Ag7Zn3Ga2 (Fmmm) / r²SCAN / stiffness coefficient c44 34.5 GPa / stiffness coefficient c55 6.5 GPa / stiffness coefficient c66 31.8 GPa
Y2Co2Ru (C2/c) / r²SCAN / stiffness coefficient c46 11.1 GPa
CaCuGa2Al (I-4m2) / r²SCAN / stiffness coefficient c11 117 GPa / stiffness coefficient c12 33.2 GPa / stiffness coefficient c13 60.5 GPa / stiffness coefficient c33 127 GPa / stiffness coefficient c44 44.7 GPa / stiffness coefficient c66 39.1 GPa
Zn2TeS (Cm) / r²SCAN / stiffness coefficient c11 115 GPa / stiffness coefficient c12 30.3 GPa / stiffness coefficient c13 39.9 GPa / stiffness coefficient c22 108 GPa / stiffness coefficient c23 44.8 GPa / stiffness coefficient c33 98.0 GPa
C34H32N4O8Zn2 (P-1) / r²SCAN+rVV10 / stiffness coefficient c44 2.8 GPa / stiffness coefficient c55 13.4 GPa / stiffness coefficient c66 11.3 GPa / stiffness coefficient c14 0.5 GPa / stiffness coefficient c15 6.9 GPa / stiffness coefficient c16 3.0 GPa
YbNiC2 (Amm2) / r²SCAN / stiffness coefficient c44 137 GPa / stiffness coefficient c55 79.1 GPa / stiffness coefficient c66 75.0 GPa
YSc2Se4 (P2/m) / r²SCAN / stiffness coefficient c11 120 GPa / stiffness coefficient c12 30.6 GPa / stiffness coefficient c13 41.6 GPa / stiffness coefficient c22 125 GPa / stiffness coefficient c23 38.9 GPa / stiffness coefficient c33 101 GPa
BaSr4Ca (C2/m) / r²SCAN / stiffness coefficient c44 10.0 GPa / stiffness coefficient c55 8.6 GPa / stiffness coefficient c66 3.7 GPa / stiffness coefficient c15 -2.8 GPa / stiffness coefficient c25 -3.7 GPa / stiffness coefficient c35 5.0 GPa
TaNiRhCu (I-4m2) / r²SCAN / stiffness coefficient c11 290 GPa / stiffness coefficient c12 202 GPa / stiffness coefficient c13 208 GPa / stiffness coefficient c33 332 GPa / stiffness coefficient c44 117 GPa / stiffness coefficient c66 149 GPa
12442-type KCa2Fe4As4F2 / r²SCAN / stiffness coefficient c11 104 GPa / stiffness coefficient c12 36.4 GPa / stiffness coefficient c13 32.3 GPa / stiffness coefficient c33 68.6 GPa / stiffness coefficient c44 28.5 GPa / stiffness coefficient c66 41.0 GPa
SrCaV2O6 (Pmc21) / r²SCAN+U / stiffness coefficient c44 109 GPa / stiffness coefficient c55 109 GPa / stiffness coefficient c66 91.7 GPa
C23H34O3 (P1) / r²SCAN+rVV10 / stiffness coefficient c11 18.2 GPa / stiffness coefficient c12 10.2 GPa / stiffness coefficient c13 14.2 GPa / stiffness coefficient c22 23.2 GPa / stiffness coefficient c23 11.8 GPa / stiffness coefficient c33 22.7 GPa